At the r2SCAN+rVV10 level, the reaction Hf(NMe2)4 → C8H23HfN4* + H* (by C-H scission; Hf(NMe2)4 = tetrakis(dimethylamido)hafnium) at a full inhibitor layer of phenol (bound by phenol → C6H5O* + ½ H2; 2.5 per nm²) on clean Ru(0001) (1.57 nm² of surface per supercell) shows a TS bond length of the reacting C–H pair of 1.51 Å, a TS bond length of the reacting H–Ru pair of 1.90 Å and a TS bond length of the reacting C–Ru pair of 3.38 Å.